{"compound": "TiIrO4", "space_group": "Cmmm", "system": "(010) surface, 9.7 Å film", "method": "MACE-MPA-0 (machine-learned potential)", "surface energy per unit area [J m-2]": 0.6}
{"compound": "wurtzite aluminum phosphide(10-10)", "system": "16.8 Å film", "method": "AM05", "E_vac − E_VBM [eV]": 5.6}
{"compound": "CuAl2-type iron distannide(101)", "system": "8.1 Å film", "method": "PBEsol", "remark": "not the ground state", "workfunction [eV]": 4.2}
{"compound": "ordered InSb0.25As0.75", "space_group": "P-43m, No. 215", "system": "neutral antimony vacancy (V_Sb), 32-atom cell", "method": "PBEsol", "mean radial shift ⟨Δr⟩ of the defect's first neighbours (negative if inward) [Å]": -0.395, "maximum change in position of a host atom [Å]": 0.395}
{"compound": "ZrHf2CN2", "space_group": "C2", "method": "PBE", "mean bond length at the N site for 6-fold coordination [Å]": 2.308, "mean bond length at the C site for 6-fold coordination [Å]": 2.287}
{"compound": "B2 TiRu", "space_group": "Pm-3m", "system": "neutral Ru vacancy, 32-atom cell, Ti-rich", "method": "optB86b-vdW", "remark": "doubtful: it includes the strain energy of another functional's geometry", "ΔEf [eV]": 1.3}
{"compound": "HfTiZr2Si4O16", "space_group": "C2, No. 5", "system": "neutral silicon vacancy (V_Si) (site 1 of 3), 24-atom cell, from the pure elements", "method": "PBE", "ΔEf [eV]": 12.9}
{"compound": "MgCo2S4", "space_group": "Fd-3m", "system": "neutral Cu interstitial, 28-atom cell", "method": "LDA", "remark": "doubtful: the moment doesn't fit the electron count, so bands are partly filled on this k-mesh", "total spin moment ms of the cell [μ_B]": 0.553, "largest atomic spin magnetic moment [μ_B]": 0.350}